DFT results

| Crystal | Space group | Case | Theory | Remark | Substitutional energy [eV] |
|---|---|---|---|---|---|
| TiTaCN | R3m | S substituting for C, 1 out of 7 | r2SCAN | - | 1.61 |
| Nb2CAs MAX phase | - | Bi substituting for As, 1 out of 8 | r2SCAN | - | 2.55 |
| ordered Cd0.5Hg0.5S | P3m1 | As substituting for S (next to 1 Cd and 3 Hg), 1 out of 18 | PBE | - | 1.50 |
| Cu2InGaO4 | P-3m1 | Sn substituting for Ga, 1 in 4 | PBE | - | 1.10 |
| Ga4Se3S | P3m1 | C substituting for Ga (site 2 of 4), 1 in 16 | PBE+D3(BJ) | - | 4.70 |
| lanthanum yttrium niobium oxide (LaYNb2O8) | C2 | Ti substituting for Nb (site 2 of 2), 1 out of 4 | PBEsol | - | 1.78 |
| ordered Zr0.5Ti0.5PtSi | Pmn21 | Ge substituting for Si (next to 4 Pt, 3 Ti and 2 Zr), 1 out of 8 | PBE | doubtful: it includes the strain energy of another functional's geometry | 0.66 |
| ordered MoSe0.5Te1.5 | P3m1 | Br substituting for Se, 1 out of 4 | LDA | doubtful: it includes the strain energy of another functional's geometry | 0.65 |
| ScInGa2O6 | R3 | Pb substituting for In, 1 in 4 | PBEsol | - | 2.42 |
| GeSi2 | P1 | Ga substituting for Si (site 4 of 8), 1 out of 16 | PBE | - | 0.40 |
| potassium lithium telluride (KLiTe) | P4/nmm | I substituting for Te, -1% biaxial strain in the (001) plane, 1/8 doping | PBEsol | doubtful: it includes the strain energy of another functional's geometry | 1.16 |
| ordered Ta0.5Nb0.5MoAl6 | Pmmm | W substituting for Mo, 1 out of 4 | PBEsol | doubtful: the cell isn't fully relaxed | 0.61 |
| sphalerite (ZnS) | - | O substituting for S, 1 out of 16 | PBE | - | -0.72 |
| niobium nitride (NbN) | P-3m1 | O substituting for N, 1 out of 18 | MACE-MPA-0 (machine-learned potential) | - | -0.78 |
| WCrS2Se2 | P3m1 | Sb substituting for S (next to 3 Cr), under -2% of biaxial strain in the (0001) plane, 1 in 8 | PBE+D3(BJ) | - | 1.95 |
| tantalum niobium vanadium nitride (TaNbVN3) | P3m1 | Sb substituting for Ta, 1 out of 4 | SevenNet-0 (machine-learned potential) | - | 4.67 |
| ordered Hf0.75Zr0.25Se2 | P2/m | As substituting for Se (site 2 of 4), 1 out of 16 | rev-vdW-DF2 | - | 1.92 |
| Zr-Ni-Zn compound ZrNi4Zn | F-43m | Nb substituting for Zr, 1 out of 4 | PBEsol | - | 1.20 |
| potassium selenide (K2Se) | I4/mmm | P substituting for Se, +1.5% biaxial strain in the (001) plane, 1/8 doping | PBEsol | - | 3.31 |
| Hf3S5Se | P3m1 | Sb substituting for S (site 5 of 5), 1 out of 20 | PBE+D3(BJ) | - | 3.26 |
| ordered AgGa0.5Al0.5O2 | P-3m1 | Ge substituting for Ga, 1 out of 4 | MACE-MPA-0 (machine-learned potential) | - | 0.65 |
| NbSiC2 | P63mc | N substituting for C (next to 1 Nb and 3 Si), 1 in 16 | r2SCAN | - | -1.01 |
| lead tin carbide (PbSn2C3) | P3m1 | In substituting for Sn (site 2 of 2), 1 out of 8 | LDA | doubtful: it includes the strain energy of another functional's geometry | 0.97 |
| Ni-Fe compound Ni3Fe | I4/mmm | Ga substituting for Fe, 1 out of 8 | PBE | - | -0.61 |
| sulvanite-type Cu3TaS4 | P-43m | Sb substituting for S, 1 out of 16 | PET-OMat-S (machine-learned potential) | - | 2.24 |
| ordered In0.5Ga0.5P | P3m1 | Si substituting for In (site 1 of 2), 1 out of 8 | PBEsol | doubtful | 0.59 |
| Li-Ag compound LiAg7 | Fm-3m | Mg substituting for Ag (next to 12 Ag), 1 out of 28 | PBEsol | doubtful: it includes the strain energy of another functional's geometry | -0.79 |
| RuIrO4 | Cmmm | N substituting for O (next to 2 Ir and 1 Ru), under -1.5% of biaxial strain in the (100) plane ({110} on the underlying tetragonal axes), 1 in 16 | r2SCAN | doubtful: it includes the strain energy of another functional's geometry | 2.17 |
| Be-Mn-Co compound Be2MnCo | Fm-3m | Ru substituting for Co, 1 out of 8 | PBEsol | - | 0.35 |
| Ga3NP2 | P3m1 | As substituting for N, 1 in 4 | PBE | doubtful: it includes the strain energy of another functional's geometry | -1.25 |
| Mg6S2Se3Te | P3m1 | Cl substituting for Se (site 1 of 3), 1 out of 12 | r2SCAN | - | 1.55 |
| tantalum niobium oxide (TaNbO5) | P2/m | H substituting for O (site 2 of 6), 1 out of 20 | SevenNet-0 (machine-learned potential) | - | 3.54 |